Simulation summary

Formula & Space group & Case & Theory & Remark & Result \\
\hline
rhombohedral molybdenum(IV) sulfide & - & interstitial H & r2SCAN+rVV10 & - & nearest-neighbour distance d$_{NN}$ of H (neighbour: S), charge 0 1.39 Å; nearest-neighbour distance d$_{NN}$ of H (neighbour: S), charge -1 1.42 Å \\
amorphous In-Ga-Zn oxide (In:Ga:Zn = 1:1:2) & - & O atom (bonded to 1 In, 1 Ga and 1 Zn; 3.88 Å from the defect) at interstitial H (charge -1; as H on metal; nearest metals Zn at 1.7 Å, In at 1.9 Å, Zn at 3.2 Å, Ga at 3.3 Å and Ga at 3.3 Å) & LAK on r2SCAN geometries & such values missed their lab check; a learned potential made the glass; usually not the lowest form at this charge & oxygen-17 quadrupolar coupling C_Q 4.99 MHz \\
H/Si$_{0.5}$Ge$_{0.5}$(100)-(2×1) with two H per dimer (one on each atom) & - & band of the symmetric Si-C stretch of CH3 bonded to Si (one mode per cell) at the reacting site after the step Si-H* + SiMe3(NMe2) → Si-SiMe3* + HNMe2, 1.2 nm² supercell & rev-vdW-DF2 & one random arrangement of the alloy; the product may have lower forms & harmonic normal-mode frequency 605 1/cm \\
cubic cadmium(II) sulfide & F$\bar{4}$3m, no. 216 & B-for-S substitution & r2SCAN & - & Q$_{Bader}$(B), q = +3 1.74 e; Q$_{Bader}$(B), q = +1 1.04 e; Q$_{Bader}$(B), q = -1 -0.57 e \\
F at the Σ5 (001) twist grain boundary in fcc Ir & - & one solute atom per 0.74 nm² & r2SCAN & only its sign was checked against measurements & Rice-Wang strengthening energy per solute atom (positive = strengthening, negative = embrittling), solute in its most stable site on either fracture surface -3.04 eV; ΔW$_{sep}$ (solute at its lowest-energy fracture-surface site) -0.66 J m⁻² \\
180° polarization domain wall on the (010) plane of orthorhombic Zr$_{0.750}$Ti$_{0.250}$O$_{2}$ (space group No. 29, Pca2_1) & - & wall type with switched tetragonal distortion and zero relative shift of the polar layers, equivalent locally to Pbca, one random distribution of the cations, 168 sites in the model & LDA on r2SCAN+rVV10 geometries & not checked against measurements & σ$_{DW}$ -4 mJ/m²; mean barrier for the wall to move one step, held flat (with oxygen crossing the cation plane) 180 mJ/m² \\
indium mononitride & P6$_{3}$mc, no. 186 & Si_N at the inversion domain boundary with the IDB* structure on the (10$\bar{1}$0) plane, net charge -1 e & PBEsol on r2SCAN geometries & not checked against measurements & segregation energy at the site closest to the fault plane (negative = bound) 0.140 eV; ΔE$_{seg}$ (most favorable site near the fault, negative = segregation favored) -0.005 eV \\
hydrogen interstitial defect in amorphous In-Ga-Zn oxide of metal composition In:Ga:Zn = 10:1:1 & - & E$_{F}$ at CBM, ½H$_{2}$ as reference state, 177-atom structure no. 7 & HISS & a learned potential made the glass; the activation energy is too high, to judge by measurements & combined formation (lowest) and long-range migration energy, E$_{f}$ + E$_{b}$, in the +1 charge state 0.16 eV \\
H⁻ + SiH$_{3}$CH$_{2}$CH$_{2}$SiH$_{2}$⁺ ion-pair channel of gas-phase (CH$_{2}$SiH$_{3}$)$_{2}$ under electron impact & - & parent molecule: 1,4-disilabutane & r2SCAN-D4//ωB97X-D3(BJ) & not checked against measurements & thermodynamic energy threshold E$_{thr}$ at 0 K 9.41 eV \\
NH$_{2}$/NH-terminated amorphous Si$_{3}$N$_{4}$ (4.3 NH$_{2}$/nm², 4.3 NH/nm²) & - & MoO2Br2 adsorbed on a full inhibitor layer of acetic acid (bound by AcOH + NH2* → C2H3O2* + NH3; 4.3 per nm²), 1.16 nm² surface unit cell & transition-state theory on rev-vdW-DF2//r2SCAN+rVV10 & not checked against measurements; one patch of a glass that a learned potential made; the slab has a lower form; with estimated vibrations & Arrhenius activation energy E$_{a}$,des for desorption of the intact molecule, T = 400 °C 0.75 eV; decadic logarithm of the molecular desorption rate constant in s⁻¹ at 250 °C 10.5; decadic logarithm of the molecular desorption rate constant in s⁻¹ at 400 °C 12.1; decadic logarithm of the molecular desorption rate constant in s⁻¹ at 550 °C 13.1 \\
polar orthorhombic (Pca21) Hf0.5Zr0.5O2 with Al on 6.25% of the cation sites and compensating vacancies on 1.56% of the O sites & - & clamped to the polar phase's (001) plane at +3% biaxial strain, in its own lowest orientation, one quasi-random Hf15Zr15Al2O63 cell & HSE06 on r2SCAN+rVV10 geometries & not checked against measurements & energy relative to the monoclinic film 89.8 meV per formula unit \\
α-quartz silicon(IV) oxide & - & interstitial Zn & DD-RSH-CAM & - & nearest-neighbour distance d$_{NN}$ of Zn (neighbour: O), charge +2 1.96 Å; nearest-neighbour distance d$_{NN}$ of Zn (neighbour: O), charge +1 2.17 Å; nearest-neighbour distance d$_{NN}$ of Zn (neighbour: O), charge 0 2.13 Å; nearest-neighbour distance d$_{NN}$ of Zn (neighbour: Si), charge -2 2.33 Å \\
amorphous oxide with a metal composition of In:Ga:Zn = 1:1:4 & - & O atom (bonded to 2 Ga and 1 Zn at 1.85 to 2.01 Å), undefected host, quenched structure no. 1 & r2SCAN & such values missed their lab check; a learned potential made the glass & oxygen-17 quadrupolar coupling C_Q 4.25 MHz; electric field gradient asymmetry parameter 0.80 \\
InGaZnO$_{4}$ (amorphous) & - & Zn atom (bonded to 5 O; 2.49 Å from the defect) at interstitial H (charge -1; as a hydroxyl; nearest metals Zn at 2.4 Å, Zn at 2.5 Å, Ga at 2.5 Å, Ga at 2.5 Å and In at 2.8 Å) & r2SCAN & not checked against measurements; a learned potential made the glass; metals trap two of the electrons, and in HSE06 such forms are almost never as stable as charge +1; without the cell's charged background, about 0.2 eV higher per unit of positive charge; with the core hole its sign may differ & Zn 1s XPS binding energy shift (initial-state approximation) referenced to the mean of all Zn sites in the defect-free film -0.33 eV; initial-state Zn 1s core-level binding energy shift relative to the same atom in the defect-free structure -0.41 eV \\
tetragonal PbTiO$_{3}$(001) thin film (space group P4mm) with platinum (001) top and bottom electrodes shorted together & - & 25 cation planes thick, ending in PbO, fcc Pt strained to fit the film, abrupt single-domain model & r2SCAN+rVV10 & not checked against measurements & film-center-to-bulk ratio of out-of-plane polarization 98 % \\
β-molybdenum monoboride & - & - & LAK & not checked against measurements & ρλ along the a axis at constant λ 9.36 ×10⁻¹⁶ Ω m²; (ρ₀λ)_b, constant mean free path 8.00 ×10⁻¹⁶ Ω m²; product of bulk resistivity and electron mean free path for current along c, with constant mean free path 5.63 ×10⁻¹⁶ Ω m²; ρλ averaged over directions at constant λ 7.33 ×10⁻¹⁶ Ω m² \\
gas-phase reaction Si2Cl6 → SiCl4 + SiCl2 & - & - & r2SCAN-D4//PBE0-D3(BJ) & not checked against measurements & molar reaction enthalpy at 298 K 156.2 kJ/mol \\
gas-phase abstraction Ru(Me-amd)2(CO)2 + H → Ru(CH3NC(CH2)NCH3)(Me-amd)(CO)2 + H2 & - & Me-amd: N,N'-dimethylacetamidinate & ωB97M-V//ωB97X-D3(BJ) & - & Eckart transmission coefficient for the highest-energy transition state at 100 °C 4.6; Eckart transmission coefficient for the highest-energy transition state at 200 °C 2.5; Eckart transmission coefficient for the highest-energy transition state at 300 °C 1.9; Eckart transmission coefficient for the highest-energy transition state at 400 °C 1.6 \\
oxygen interstitial defect in amorphous In-Ga-Zn oxide of metal composition In:Ga:Zn = 1:3:2 & - & at a site where it rests at charge 0 as a peroxide ion, with O bonded to Zn at 1.98 Å, Zn at 2.07 Å, and O bonded to Ga at 1.85 Å, Ga at 2.13 Å, Fermi level at the conduction band minimum, against ½O2 & HISS & a learned potential made the glass; not checked against measurements, and a related check on crystals missed; one site in one model; includes a lasting rearrangement of the glass & E$_{f}$ (q = -2) -2.29 eV \\
the gas-phase reaction O2 → 2 O & - & - & r2SCAN-D4//PBE0-D3(BJ) & not checked against measurements & molar reaction enthalpy at 298 K 533.7 kJ/mol \\
elementary step Mo(NH$_{2}$)Br* + H* → Mo(NH$_{2}$)* + HBr* on β-Mo$_{2}$N(001) with mixed Mo/N termination & - & - & optB88-vdW//rev-vdW-DF2 & this method puts whole depositions too far uphill; the program warned about an electronic state & reaction energy E$_{rxn}$, non-interacting separate adsorbates 2.67 eV \\
the gas-phase dissociative ionization e⁻ + H2NO → NH2 + O⁺ + 2 e⁻ & - & - & CCSD(T)//ωB97X-D3(BJ) & not checked against measurements & thermodynamic energy threshold E$_{thr}$ at 0 K 17.20 eV \\
single nickel atom substituted into the rhodium lattice 4.0 Å beneath the (110) face & - & - & rev-vdW-DF2 & this method missed its lab check on pure metals & E$_{sub}$ (Ni replacing Rh, vs. solid Rh and FM solid Ni) 0.17 eV; E$_{seg}$ (vs. equivalent site 5.2 Å deep, negative when this site is preferred) 0.01 eV \\
bare TiN(100) & - & reaction Ru(EtCp)2 → C14H17Ru* + H* (by C-H scission, on the surface's metal atoms; Ru(EtCp)2 = bis(ethylcyclopentadienyl)ruthenium) at a full inhibitor layer of butanal (bound by butanal → C4H7O* + ½ H2; 5.6 per nm²), less one molecule per cell,, 1.78 nm² cell & r2SCAN+rVV10 & an unconfirmed saddle & Bader charge of the reacting C atom at the transition state -0.29 e; Bader charge of the reacting H atom at the transition state -0.19 e \\
H-elimination step cyclo[CH(O)CH$_{2}$CH$_{2}$CHCHCH]* → cyclo[CH(O)CH$_{2}$CHCHCHCH]* + H* on an Mo(110) slab & - & - & harmonic transition-state theory on RPBE//rev-vdW-DF2 & - & base-10 logarithm of the forward reaction rate constant in s⁻¹ at 200 °C 11.0; base-10 logarithm of the forward reaction rate constant in s⁻¹ at 300 °C 11.4; base-10 logarithm of the forward reaction rate constant in s⁻¹ at 400 °C 11.6; log10 of the reverse rate constant in s⁻¹ at 300 °C, per site at unit coverages 7.0 \\
gaseous Ni(MeCp) & - & name: (methylcyclopentadienyl)nickel & B2GP-PLYP-D3(BJ)//ωB97X-D3(BJ) & not checked against measurements; a ground state's spin is unsure & adiabatic electron affinity (AEA) 0.71 eV; vertical detachment energy (VDE) of the anion 0.86 eV \\
alpha-quartz germanium oxide & P3$_{1}$21, no. 152 & H-for-O substitution, growth conditions chosen to minimise the dopant's formation energy, chemical potentials of -0.71 eV (H) and -2.64 eV (O) referenced to the elements & r2SCAN with HSE06 band edges & not checked against measurements & energy of formation for net charge +1 with the electron chemical potential at the VBM -1.82 eV; energy of formation for net charge 0 with the electron chemical potential at the VBM 2.43 eV; energy of formation for net charge -1 with the electron chemical potential at the VBM 6.96 eV \\
the asymmetric 33.6° grain boundary (-2 -13 5)/(-3 -3 2) (Σ33) in bcc Ta & - & - & r2SCAN & not checked against measurements; a lower structure may exist & interfacial energy of the grain boundary 1.36 J m⁻² \\
loss of one I atom from adsorbed SiFI to the Ni/Si-terminated NiSi(111) surface, leaving SiF* and I* & - & - & harmonic transition-state theory on r2SCAN+rVV10//rev-vdW-DF2 & the same calculation in rev-vdW-DF2 missed its lab check on barriers; the surface itself rearranges; an adsorbate has partly split; the saddle has no imaginary mode on a rigid slab; the saddle is mainly another motion than the bond's breaking & base-10 logarithm of the forward reaction rate constant in s⁻¹ at 200 °C 11.2; base-10 logarithm of the forward reaction rate constant in s⁻¹ at 300 °C 11.3; base-10 logarithm of the forward reaction rate constant in s⁻¹ at 400 °C 11.5 \\
monoclinic hafnium dioxide & - & Ru-for-Hf substitution, charge +2, spin 1, about C1 symmetry, nucleus: Ru with 7 O at 1.85 to 2.13 Å, part of the defect and with the most spin & PBEsol on HSE06 geometries & not checked against measurements & quadrupolar coupling constant of ruthenium-101 106 MHz \\
Si(110), with one H on each top Si atom & - & etch step F2(g) → F (on a further H) + F (on the site's own Si), with the surface's Si-Si (the named bond) and Si-H parted, which frees HF (the first reaction of F2 near the Si-Si back bond of (*Si)(*SiH)2SiF), 1.25 nm² cell & RPBE//r2SCAN+rVV10 & not checked against measurements & relative energy of the product (separated reactants = 0) -5.55 eV \\
interstitial O in amorphous In-Ga-Zn oxide (In:Ga:Zn = 2:1:1) & - & at a site where it rests at charge 0 as a peroxide ion, with O bonded to In at 2.12 Å, In at 2.22 Å, and O bonded to Zn at 2.01 Å, In at 2.16 Å & DD-PBE0 & a learned potential made the glass; not checked against measurements, and a related check on crystals missed; one site in one model & (0/-2) defect level below the bottom of the conduction band 0.71 eV; (0/-2) defect level above the top of the valence band 2.39 eV \\